crystal & symmetry & theory & calculated least direct gap with spin-orbit coupling [eV] \\
\hline
Sn$_2$K$_2$RbCl$_7$ & Imm2, No. 44 & r²SCAN+rVV10 & 2.46 \\
Rb2HfS3 & Cmcm & r²SCAN+rVV10 & 2.24 \\
TlZnP3O9 & Pbcm & r2SCAN & 4.67 \\
UO$_2$Br$_2$·3H$_2$O & P2$_1$/c, No. 14 & r²SCAN+rVV10 & 1.74 \\
Ga$_2$RaGeSe$_6$ & P1, No. 1 & r²SCAN+rVV10 & 2.23 \\
BiLa$_2$Tl$_3$S$_6$ & C2/m, No. 12 & r²SCAN+rVV10 & 1.69 \\
Ag$_2$Cs$_3$I$_2$Br$_3$ & I4/mmm, No. 139 & r²SCAN+rVV10 & 2.38 \\
C$_{14}$H$_8$I$_2$N$_4$ & P2$_1$/c, No. 14 & r²SCAN+rVV10 & 2.05 \\
HgSnF6 & R-3 & r2SCAN & 3.02 \\
MoW$_3$Se$_4$S$_4$ & P$\bar{6}$m2, No. 187 & r²SCAN+rVV10 & 0.43 \\
OsBa$_2$N$_4$ & P2$_1$/m, No. 11 & r2SCAN & 2.51 \\
TlBr2F & C2/m & r²SCAN+rVV10 & 2.01 \\